AgAu5Sc6(010) slab (#65), film thickness 7.2 Å by HSE06 hybrid DFT → work function 3.61 eV
V5Al2 (C2/m), (001) surface, 6.6 Å film by r²SCAN-L → work function 3.46 eV